Within r2SCAN, Heusler LiAg<sub>2</sub>In (remark: not checked against measurements) is found to have a ρ₀λ figure of merit in the constant-mean-free-path approximation of 9.53 ×10⁻¹⁶ Ω m².

hexagonal Zr<sub>2</sub>InN [No. 194] (cell and coordinates from the r²SCAN meta-GGA) was studied in LAK, where its ρ₀λ product along a (constant mean free path approximation) equals 17.7 ×10⁻¹⁶ Ω m², its product of bulk resistivity and electron mean free path for current along c, with constant mean free path equals 16.4 ×10⁻¹⁶ Ω m² and its ratio λ/⟨σ⟩ of mean free path to direction-averaged conductivity (constant λ) equals 17.3 ×10⁻¹⁶ Ω m².

Within r²SCAN + spin-orbit coupling, BaAg2Sn2 [I4/mmm] (r2SCAN structure) is found to have a ρ₀λ product along a (constant mean free path approximation) of 19.2 ×10⁻¹⁶ Ω m², a product of bulk resistivity and electron mean free path for current along c, with constant mean free path of 13.7 ×10⁻¹⁶ Ω m² and a ratio λ/⟨σ⟩ of mean free path to direction-averaged conductivity (constant λ) of 16.9 ×10⁻¹⁶ Ω m².

trigonal Ag<sub>3</sub>O [No. 162] (cell and coordinates from the r²SCAN meta-GGA) was studied in PBEsol (remark: it has a gap, or nearly one, in some functional, so may be no metal), where its ρ₀λ product along a (constant mean free path approximation) equals 47.1 ×10⁻¹⁶ Ω m², its product of bulk resistivity and electron mean free path for current along c, with constant mean free path equals 34.1 ×10⁻¹⁶ Ω m² and its ratio λ/⟨σ⟩ of mean free path to direction-averaged conductivity (constant λ) equals 41.8 ×10⁻¹⁶ Ω m².